{"compound": "Pd9Cr2V", "space_group": "P4/mmm", "method": "r²SCAN", "saturation magnetisation μ_0M_s [T]": 0.089, "spin polarization of the density of states at the Fermi level [%]": 25}
{"compound": "GaSr6Si2", "space_group": "Immm", "method": "r²SCAN", "saturation magnetisation μ_0M_s [T]": 0.058, "spin polarization of the density of states at the Fermi level [%]": 59}
{"compound": "InPd6Sr12", "space_group": "Im-3", "method": "r²SCAN", "saturation magnetisation μ_0M_s [T]": 0.048, "spin polarization of the density of states at the Fermi level [%]": -19}
{"compound": "BiAuEuCa", "space_group": "F-43m", "method": "r²SCAN+rVV10", "saturation magnetisation μ_0M_s [T]": 0.74, "spin polarization of the density of states at the Fermi level [%]": 99}